First-principles data

We ran r2SCAN+rVV10 on non-crystalline In31.2Zn11O57.8 (remark: a learned potential made the glass) and found that its Born effective charge averaged over In atoms is 3.23 e, its Born effective charge averaged over O atoms is -2.15 e and its Born effective charge averaged over Zn atoms is 2.14 e.
When amorphous cobalt-nickel-phosphorus (65 at.% Co, 20 at.% Ni and 15 at.% P) is calculated with r2SCAN meta-GGA (remark: a learned potential made the glass; some cells are partly ordered), the harmonic lattice specific heat CV at 100 K is 0.240 J/g·K, the harmonic lattice specific heat CV at 150 K is 0.326 J/g·K, the harmonic lattice specific heat CV at 200 K is 0.372 J/g·K, the harmonic lattice specific heat CV at 250 K is 0.399 J/g·K, the harmonic lattice specific heat CV at 300 K is 0.415 J/g·K and the harmonic lattice specific heat CV at 400 K is 0.432 J/g·K.
When non-crystalline germanium-silicon-arsenic-sulfur (5 at.% Ge, 13 at.% Si, 29 at.% As and 53 at.% S) is calculated with a learned potential, the mass density is 2.605 g cm⁻³, the atomic number density ρ0 is 34.106 atoms/nm³ and the average coordination number is 2.657.
We ran r2SCAN meta-GGA on non-crystalline Zn20.8Ga10.6Zr8.5In2.5O57.5 (remark: a learned potential made the glass) and found that its zero-frequency dielectric constant is 14.199.
We ran r2SCAN+rVV10 on amorphous Hf33Al30Y24Ta13 oxide (remark: a learned potential made the glass) and found that its harmonic lattice specific heat CV at 500 K is 0.436 J/g·K and its harmonic lattice specific heat CV at 600 K is 0.452 J/g·K.
When non-crystalline Sn23In9.9Ga2.5O64.6 is calculated with r2SCAN+rVV10 (remark: a learned potential made the glass), the mass density is 6.57 g cm⁻³.
When amorphous Ta67Ge33 oxide is calculated with r2SCAN+rVV10 (remark: a learned potential made the glass; this method failed its lab check; its conductivities tend to be low), the thermal conductivity (Allen-Feldman, 300 K) is 0.619 W/mK and the coefficient of thermal diffusivity at 300 K is 0.294 mm²/s.
When non-crystalline germanium-tellurium-selenium-sulfur (16 at.% Ge, 42 at.% Te, 29 at.% Se and 13 at.% S) is calculated with r2SCAN+rVV10 (remark: a learned potential made the glass), the mass density is 4.70 g cm⁻³.